Computed values

Within r2SCAN meta-GGA, the W/TiN/W sandwich with bcc (110) metal and a 11-plane, N-terminated B1 TiN(111) interlayer (bottom layer first, 10, 9 and 10 surface cells matched in that order, strain at most 1.3%, close-packed rows parallel) (remark: an idealized interface) is found to have an interlayer distance from the TiN to the overlying W of 1.25 angstrom, a d_min(N-W) between the TiN and the top W of 2.08 angstrom and a d_min(Ti-W) between the TiN and the top W of 2.95 angstrom.

Within r2SCAN meta-GGA, the bcc W(110) / C54 TiSi2(001) junction (lowermost crystal listed first, lattice-matched at 11:4 surface cells with up to 1.7% strain, close-packed rows rotated in plane by 12° from the preceding crystal's, axes a, b, c in order of increasing length) (remark: an idealized interface) is found to have an interplanar distance across the W/TiSi₂ interface (W lower, TiSi₂ upper) of 2.25 angstrom, a smallest W–Si spacing between the lower W and the upper TiSi₂ of 2.46 angstrom and a smallest W–Ti spacing between the lower W and the upper TiSi₂ of 2.57 angstrom.

fcc Rh(001) capped by fcc Ir(001) (bottom-to-top order, ≤0.6% strain, close-packed directions aligned) was studied in r2SCAN meta-GGA (remark: an idealized interface), where its interplanar spacing across the interface between the lower Rh and upper Ir crystals equals 1.90 angstrom and its Rh–Ir distance of closest approach at the interface with Ir on top of Rh equals 2.70 angstrom.

Within r2SCAN meta-GGA, the FCC Cu (111)/C49 ZrSi₂ (001) heterostructure (from bottom to top, interface supercell of 19:4 surface cells, strain no more than 2.4%, close-packed rows 1° off those of the crystal before) (remark: an idealized interface) is found to have an interplanar distance across the Cu/ZrSi₂ interface (Cu lower, ZrSi₂ upper) of 2.03 angstrom, a smallest Cu–Si spacing between the lower Cu and the upper ZrSi₂ of 2.23 angstrom and a smallest Cu–Zr spacing between the lower Cu and the upper ZrSi₂ of 2.57 angstrom.

Within r2SCAN meta-GGA, the C54 TiSi2(001) / 4 atomic planes of bcc Ta(110) / bcc Mo(110) junction (layers given bottom to top with 6, 15 and 16 surface cells, strained no more than 4%, close-packed directions each rotated from the preceding crystal's by 1° then 0°, cell chosen with a < b < c) (remark: an idealized interface) is found to have an interlayer spacing (between the lower TiSi2 and the Ta) of 2.25 Å, a minimum Si-Ta distance between the bottom TiSi₂ layer and the Ta layer of 2.59 angstrom and a minimum Ti-Ta distance between the bottom TiSi₂ layer and the Ta layer of 2.74 angstrom.